Computed values

Crystal	System	Functional	Remark	Log10 of the rate constant of crossing the barrier in s⁻¹ (400 °C)	Log10 of the rate constant of crossing the barrier in s⁻¹ (600 °C)	Log10 of the rate constant of crossing the barrier in s⁻¹ (800 °C)	Log10 of the rate constant of crossing the barrier in s⁻¹ (1000 °C)
otherwise saturated H/Si(110) surface	reaction SiH2CH3* + H* → SiH2* + CH4(g) (elimination from an adsorbed fragment; the group's CH3 leaves with the other site's H) at two bonded surface atoms (Si-SiH2CH3 and Si-H), 1.25 nm² cell	transition-state theory on r²SCAN+rVV10	not checked against measurements	-7.5	-2.6	0.4	2.5